Calculated properties

r2SCAN predicts that a self-supporting film (orientation (100), thickness 0.64 nm) of cubic TiN in Fm-3m, No. 225 (slab of 3 atomic layers, ordered O adlayer (5.6 atoms/nm²) on the top surface, 300 K, transport along [011], projected onto atomic spheres) (remark: partly reconstructed from the ideal cut) has a relative contribution of adsorbed oxygen to the ballistic conductance of 0.2 %, a ballistic conductance projected onto layer 1 from the top (Ti + N), normalized to the total of 19.4 %, a ballistic conductance projected onto layer 2 from the top (Ti + N), normalized to the total of 38.1 % and a ballistic conductance projected onto layer 3 from the top (Ti + N), normalized to the total of 42.4 %. r2SCAN gives a self-supporting film (orientation (111), thickness 3.01 nm) of cubic RuAl in Pm-3m, No. 221 (35 atomic layers, Al-terminated on both sides, T = 300 K, transport along [10-1], projected onto atomic spheres) a relative contribution of atomic layer 19 from the top (aluminum) to the ballistic conductance of 0.2 %, a relative contribution of atomic layer 20 from the top (ruthenium) to the ballistic conductance of 5.9 %, a relative contribution of atomic layer 21 from the top (aluminum) to the ballistic conductance of 0.2 %, a relative contribution of atomic layer 22 from the top (ruthenium) to the ballistic conductance of 5.3 %, a relative contribution of atomic layer 23 from the top (aluminum) to the ballistic conductance of 0.2 % and a relative contribution of atomic layer 24 from the top (ruthenium) to the ballistic conductance of 5.6 %. r2SCAN gives a free-standing 0.44 nm thick (100) film of RuSi in Pm-3m (3 atomic layers, both faces Si-terminated, 300 K, current along [010], by projection on atomic spheres) a relative contribution of atomic layer 1 from the top (silicon) to the ballistic conductance of 26.0 % and a relative contribution of atomic layer 2 from the top (ruthenium) to the ballistic conductance of 48.0 %. r2SCAN gives a freestanding nanowire (growth direction [100], diameter 1.47 nm) of cubic IrAl in Pm-3m, No. 221 (38 atoms per unit cell, composition Al19Ir19, T = 300 K, transport along the wire axis, projected onto atomic spheres) a fraction of the ballistic conductance carried by undercoordinated atoms of 68.0 %.